DFT results

At the PET-OMat-S (machine-learned potential) level, Mg3PbSe2Te2 (space group Fmm2) shows a heat of formation of -0.85 eV atom⁻¹.

According to N12, WMnFeGa (space group P-42m) has a density of states within about 0.4 eV of the Fermi energy of 0.511 states/eV per atom and an energy relative to the F-43m ordering of 55.47 meV atom⁻¹.